First-principles data

Y$_3$IrPd$_2$Al$_3$ (space group P-62m, No. 189) | PET-OMat-S (machine-learned potential) | isotropic shear modulus μ (Hill approximation) 27.29 GPa | Young's modulus E in the Hill approximation 74.84 GPa | C$_{11}$ 123.4 GPa | C$_{12}$ 74.37 GPa | C$_{13}$ 89.07 GPa | C$_{33}$ 122.6 GPa
AgIn$_2$BiS$_2$ (space group I-4m2, No. 119) | MACE-MPA-0 (machine-learned potential) | isotropic shear modulus μ (Hill approximation) 11.97 GPa | Young's modulus E in the Hill approximation 33.04 GPa | C$_{11}$ 60.62 GPa | C$_{12}$ 37.07 GPa | C$_{13}$ 41.04 GPa | C$_{33}$ 55.24 GPa
In$_3$CrNi$_2$O$_6$ (space group C2/m, No. 12) | PET-OMat-S (machine-learned potential) | isotropic shear modulus μ (Hill approximation) 50.68 GPa | Young's modulus E in the Hill approximation 132.6 GPa | maximum zone-centre vibrational frequency of the computational cell 593.6 cm^-1 | InCrO$_2$–InNiO$_2$ mixing energy (R-3m endmembers as reference) -15.26 meV per atom | polycrystalline Poisson's ratio ν (Hill average) 0.309 | polycrystalline longitudinal elastic wave velocity v$_l$ 5.350 km s⁻¹
Sc$_6$TaNbO$_2$ (space group Fm-3m, No. 225) | SevenNet-0 (machine-learned potential) | isotropic shear modulus μ (Hill approximation) 74.87 GPa | Young's modulus E in the Hill approximation 201.8 GPa | maximum zone-centre vibrational frequency of the computational cell 447.1 cm^-1 | Sc$_3$NbO–Sc$_3$TaO mixing energy (Pm-3m endmembers as reference) -2.282 meV per atom | polycrystalline Poisson's ratio ν (Hill average) 0.348 | polycrystalline longitudinal elastic wave velocity v$_l$ 7.748 km s⁻¹
Cd$_2$HgZnSe$_2$S$_2$ (space group Pmm2, No. 25) | MACE-MPA-0 (machine-learned potential) | isotropic shear modulus μ (Hill approximation) 15.89 GPa | Young's modulus E in the Hill approximation 42.84 GPa | maximum zone-centre vibrational frequency of the computational cell 265.1 cm^-1 | Cd$_2$HgZnSe$_4$–Cd$_2$HgZnS$_4$ mixing energy (Pmm2 endmembers as reference) 8.687 meV per atom | polycrystalline Poisson's ratio ν (Hill average) 0.348 | polycrystalline longitudinal elastic wave velocity v$_l$ 3.508 km s⁻¹
TaWPd$_2$ (space group P4mm, No. 99) | PET-MAD-S 1.6 (machine-learned potential) (remark: doubtful: the cell is unstable against strain in DFT) | isotropic shear modulus μ (Hill approximation) 53.00 GPa | Young's modulus E in the Hill approximation 146.8 GPa | C$_{11}$ 262.7 GPa | C$_{12}$ 245.3 GPa | C$_{13}$ 162.6 GPa | C$_{33}$ 269.3 GPa
AgGaCl$_4$ (space group I-4, No. 82) | MACE-MPA-0 (machine-learned potential) | isotropic shear modulus μ (Hill approximation) 1.92 GPa | Young's modulus E in the Hill approximation 5.15 GPa | C$_{11}$ 7.80 GPa | C$_{12}$ 2.69 GPa | C$_{13}$ 5.58 GPa | C$_{33}$ 7.68 GPa
Ti$_2$WZn (space group Fm-3m, No. 225) | PET-OMat-S (machine-learned potential) | isotropic shear modulus μ (Hill approximation) 39.59 GPa | Young's modulus E in the Hill approximation 108.7 GPa | C$_{11}$ 200.2 GPa | C$_{12}$ 104.3 GPa | C$_{13}$ 122.4 GPa | C$_{33}$ 182.5 GPa